At the vdW-DF-cx level, neutral V_Te (site 3 of 3) in Mg1 S3 Te3 Zn5 in P3m1 (36-atom supercell, elemental reference states) (remark: doubtful: it includes the strain energy of another functional's geometry) shows an energy of formation of 1.89 eV.
At the HSE12s level, the (100) face of Fe1 Pt4 in I4/m (9.2 Å slab) shows an electronic DOS in a window of about ±0.2 eV centered on the Fermi energy of 0.481 states/eV per atom, a spin polarization near EF of -30.54 % and a maximum local spin moment of 3.974 μB.